Computed values

scheelite-type PbWO4 (I41/a) / PBEsol / arithmetic mean of the Voigt and Reuss shear moduli 25.02 GPa / aggregate Young's modulus Y (VRH) 67.52 GPa / C11 114.9 GPa / C12 72.40 GPa / C13 52.93 GPa
Cr2Br7Cl (Cm) / rVV10 / arithmetic mean of the Voigt and Reuss shear moduli 8.12 GPa / aggregate Young's modulus Y (VRH) 21.03 GPa / maximum site-projected spin moment 2.627 Bohr magnetons / Poisson's ratio νH in the Hill approximation 0.295
Ba₂IrCuZn₄ (No. 38) / PET-MAD-S 1.6 (machine-learned potential) / arithmetic mean of the Voigt and Reuss shear moduli 23.45 GPa / aggregate Young's modulus Y (VRH) 61.04 GPa / Poisson's ratio νH in the Hill approximation 0.301 / longitudinal sound velocity vl (polycrystalline) 3.360 km/s / speed of sound (shear waves, polycrystal) 1.791 km/s / Debye temperature from elastic constants 211.1 K
Cr₂Ni₂AgAu₃ (No. 69) / HSE06 (remark: doubtful) / arithmetic mean of the Voigt and Reuss shear moduli 35.49 GPa / aggregate Young's modulus Y (VRH) 96.40 GPa / Poisson's ratio νH in the Hill approximation 0.358 / longitudinal sound velocity vl (polycrystalline) 3.666 km/s / speed of sound (shear waves, polycrystal) 1.724 km/s / Debye temperature from elastic constants 229.3 K
Pt₅Co₂Sn (No. 139), on the lattice of Ni5Co2Sn / MACE-MPA-0 (machine-learned potential) / arithmetic mean of the Voigt and Reuss shear moduli 200.6 GPa / aggregate Young's modulus Y (VRH) 542.8 GPa / C11 825.3 GPa / C12 533.5 GPa / C13 514.3 GPa / C33 761.9 GPa
AuFeIBr₃ (No. 1) / SevenNet-l3i5+D3(BJ) (machine-learned potential) (remark: doubtful: it relaxed to a cell whose proportions differ from the given one's by over 8%) / arithmetic mean of the Voigt and Reuss shear moduli 5.00 GPa / aggregate Young's modulus Y (VRH) 13.06 GPa / largest normal-mode wavenumber at the simulation cell's Brillouin-zone center 288.9 1/cm / Poisson's ratio νH in the Hill approximation 0.306 / longitudinal sound velocity vl (polycrystalline) 1.754 km/s / speed of sound (shear waves, polycrystal) 0.928 km/s
TaTi₄W₅ (No. 123) / PET-MAD-S 1.6 (machine-learned potential) / arithmetic mean of the Voigt and Reuss shear moduli 33.89 GPa / aggregate Young's modulus Y (VRH) 96.18 GPa / C11 234.4 GPa / C12 177.2 GPa / C13 183.8 GPa / C33 223.4 GPa
SiGe (No. 115) / r2SCAN / arithmetic mean of the Voigt and Reuss shear moduli 62.77 GPa / aggregate Young's modulus Y (VRH) 151.0 GPa / C11 176.9 GPa / C12 24.73 GPa / C13 52.95 GPa
BaIrGa₂ (No. 65) / SevenNet-0 (machine-learned potential) / arithmetic mean of the Voigt and Reuss shear moduli 7.82 GPa / aggregate Young's modulus Y (VRH) 22.43 GPa / energy per atom referenced to the Cmcm structure 85.10 meV/atom / Poisson's ratio νH in the Hill approximation 0.433 / longitudinal sound velocity vl (polycrystalline) 2.860 km/s / speed of sound (shear waves, polycrystal) 0.982 km/s
L12 Pd3Sn (Pm-3m) / BEEF-vdW / arithmetic mean of the Voigt and Reuss shear moduli 52.65 GPa / aggregate Young's modulus Y (VRH) 139.5 GPa / C11 184.8 GPa / C12 107.2 GPa / C44 64.62 GPa / Poisson's ratio νH in the Hill approximation 0.325
LiZnIn2 (R-3m) / PET-MAD-S 1.6 (machine-learned potential) / arithmetic mean of the Voigt and Reuss shear moduli 10.34 GPa / aggregate Young's modulus Y (VRH) 28.62 GPa / C11 51.89 GPa / C12 42.32 GPa / C13 22.38 GPa / C33 94.07 GPa
LaAu₂AgGa₂ (No. 164) / PET-OMat-S (machine-learned potential) / arithmetic mean of the Voigt and Reuss shear moduli 27.31 GPa / aggregate Young's modulus Y (VRH) 73.77 GPa / C11 138.8 GPa / C12 78.51 GPa / C13 58.53 GPa / C33 94.54 GPa
BaCu3Si (P4/nmm) / SevenNet-0 (machine-learned potential) / arithmetic mean of the Voigt and Reuss shear moduli 19.31 GPa / aggregate Young's modulus Y (VRH) 51.72 GPa / C11 71.73 GPa / C12 41.86 GPa / C13 43.16 GPa / C33 85.58 GPa
RbCaLuF₆ (No. 174) / PET-MAD-S 1.6 (machine-learned potential) / arithmetic mean of the Voigt and Reuss shear moduli 37.37 GPa / aggregate Young's modulus Y (VRH) 96.95 GPa / Poisson's ratio νH in the Hill approximation 0.297 / longitudinal sound velocity vl (polycrystalline) 4.777 km/s / speed of sound (shear waves, polycrystal) 2.567 km/s / Debye temperature from elastic constants 358.5 K
Na₃CaYTe₄ (No. 215) / PET-OMat-S (machine-learned potential) / arithmetic mean of the Voigt and Reuss shear moduli 6.16 GPa / aggregate Young's modulus Y (VRH) 17.13 GPa / C11 34.46 GPa / C12 22.06 GPa / C44 6.13 GPa / Poisson's ratio νH in the Hill approximation 0.391
BaPtPb3 (I4mm) / PBEsol / arithmetic mean of the Voigt and Reuss shear moduli 16.12 GPa / aggregate Young's modulus Y (VRH) 44.21 GPa / C11 78.87 GPa / C12 45.38 GPa / C13 47.39 GPa / C33 78.79 GPa